Calculated properties

tantalum tungsten molybdenum nitride Ta3W12MoN24 (Cm) by r2SCAN meta-GGA => net magnetic moment μ 0.00 μ_B/atom
Cs2Li4SSe2 (I4/mmm) by HSE06 hybrid DFT => net magnetic moment μ 0.00 μ_B/atom
titanium silver gold carbide Ti4Ag2Au3C3 (P63/mmc) by DFT (PBEsol) => net magnetic moment μ 0.00 μ_B/atom
silver tantalum tungsten sulfide AgTaWS4 (Cmcm) by r2SCAN+rVV10 => net magnetic moment μ 0.00 μ_B/atom
iridium gallium arsenide Ir2GaAs (Pmn21) by r2SCAN+rVV10 => net magnetic moment μ 0.00 μ_B/atom
Zr5Hg2Pb2C2N2 (P-3m1) by r2SCAN meta-GGA => net magnetic moment μ 0.00 μ_B/atom
magnesium beryllium fluoride MgBe2F6 (P43212) by r2SCAN meta-GGA => net magnetic moment μ 0.00 μ_B/atom
LaO11Sb3Sr2 (Pn-3) by r2SCAN meta-GGA => net magnetic moment μ 0.00 μ_B/atom
Cs2ZrTi3O9 (P63/m) by r2SCANh => net magnetic moment μ 0.00 μ_B/atom
Cs2Mg2O12RhSb3 (P-4) by r2SCAN meta-GGA => net magnetic moment μ 0.00 μ_B/atom
AuClO2Sr2 (R-3m) by r2SCAN meta-GGA => net magnetic moment μ 0.00 μ_B/atom
Mg32S6Se25Te (P-6m2) by r2SCAN meta-GGA => net magnetic moment μ 0.00 μ_B/atom
Pb6S5 (C2/m) by r2SCAN+rVV10 => net magnetic moment μ 0.00 μ_B/atom
intermetallic MnAuHg (Amm2) by r2SCAN meta-GGA => net magnetic moment μ 0.01 μ_B/atom
HgGa2O4 (Fd-3m) by HSEsol => net magnetic moment μ 0.00 μ_B/atom
N4O4Si5 (Pca21) by r2SCAN meta-GGA => net magnetic moment μ 0.00 μ_B/atom
BaCaCuH5 (Ama2) by r2SCAN+rVV10 => net magnetic moment μ 0.00 μ_B/atom
samarium nickel silicide Sm6Ni16Si7 (Fm-3m) by r2SCAN meta-GGA (remark: 4f moments left out; the magnetic order is undecided) => net magnetic moment μ 0.11 μ_B/atom
BiO32Sb12Ta3 (P1) by r2SCAN meta-GGA => net magnetic moment μ 0.00 μ_B/atom
As4B5P (R3m) by HSE06+D3 => net magnetic moment μ 0.00 μ_B/atom
yttrium palladium boride Y2Pd6B (R-3m) by DFT (PBEsol) => net magnetic moment μ 0.00 μ_B/atom
manganese cobalt iridium silicide Mn5Co8Ir2Si5 (I4/m) by r2SCAN meta-GGA => net magnetic moment μ 1.25 μ_B/atom
SrRh4Si3 (P4/mmm) by r2SCAN meta-GGA => net magnetic moment μ 0.00 μ_B/atom
BiO6Sb3 (Pnma) by r2SCAN meta-GGA => net magnetic moment μ 0.00 μ_B/atom